{"formula": "NbAlN2", "sg": "P63/mmc", "xc": "r2SCAN", "energy of formation [eV per atom]": -1.4}
{"formula": "Ga24In8P31N", "sg": "P1", "xc": "r2SCANh", "calculated band gap with spin-orbit coupling [eV]": 1.87, "density [g/cm³]": 4.39, "energy above competing phases [meV/atom]": 48}